DFT (r2SCAN) run on SrLa2Ag2Al7 [#166] finished: Im ε_inter at ħω = 3 eV = 14, Im ε_inter at ħω = 5 eV = 6.4
r2SCAN+rVV10 run on C10H20N2O2 [#2] finished: VB1–VB2 splitting = 0.00 eV
r2SCAN+rVV10 run on C11H19NO6 [#2] finished: formation energy = -0.50 eV atom⁻¹
r2SCAN+SOC run on Ca6P2NCl3 [#12] finished: spin-orbit-induced spin splitting in the valence band = 0.00 meV, α (VB spin splitting) = 0.00 eV Å, conduction-band spin splitting Δc = 0.00 meV, CB spin-splitting coefficient α = 0.00 eV Å
DFT (r2SCAN) run on CuAu7Ga2Sb2 [#139] finished: bare conduction-electron plasma energy Ep = 5.85 eV, smallest principal value of unscreened ħω_p = 3.03 eV, localized surface plasmon resonance quality factor −ε1/ε2 at 633 nm = 1.2, solar absorptance at zero transmittance = 22 %, light transmittance τv of a 10 nm layer = 26 %, spectral width of the hyperbolic regime = 0.00 eV
DFT (r2SCAN) run on Mg3Ir2Si [#227] finished: Ir 5d PDOS per atom integrated over occupied states = 8.4, centre of gravity of the occupied Ir 5d states with respect to the Fermi energy = -3.04 eV, Si 3p PDOS per atom integrated over occupied states = 3.1, centre of gravity of the occupied Si 3p states with respect to the Fermi energy = -4.98 eV
r2SCAN+rVV10 run on SrGaAlTe4 [#125] finished: bulk modulus B0 = 29 GPa
DFT (r2SCAN) run on Pt2CuAu [C2/m] finished: Im ε_inter at ħω = 3 eV = 10, Im ε_inter at ħω = 5 eV = 5.3
r2SCAN+rVV10 run on C7H9CuIN [#15] finished: magnitude of the Cu quadrupole coupling constant = 31.6 MHz, highest NQR transition frequency for Cu = 16.0 MHz, EFG Vzz (I) = -25.9 ×10²¹ V/m², EFG asymmetry (I) = 0.79, magnitude of the I quadrupole coupling constant = 431 MHz, highest NQR transition frequency for I = 118 MHz
r2SCAN+rVV10 run on C14H12BrNO2 [#7] finished: EFG Vzz (N) = -7.49 ×10²¹ V/m², EFG asymmetry (N) = 0.10, magnitude of the N quadrupole coupling constant = 3.70 MHz, highest NQR transition frequency for N = 2.87 MHz, EFG Vzz (Br) = 72.9 ×10²¹ V/m², EFG asymmetry (Br) = 0.08
DFT (r2SCAN) run on Ni2ZnAl2 [P-3m1] finished: average Ni Bader charge = -1.77 e, average Zn Bader charge = 0.14 e, average Al Bader charge = 1.70 e
DFT (r2SCAN) run on Nb2RhTe4 [#12] (remark: metallic, and in good metals electrons carry most of the heat) finished: bulk-to-shear modulus ratio = 1.94, vl = 4.18 km s⁻¹, transverse elastic wave velocity vt = 2.31 km s⁻¹, average elastic wave velocity vm = 2.58 km s⁻¹, ΘD = 268 K, glass limit of κ_lat = 0.60 W/m-K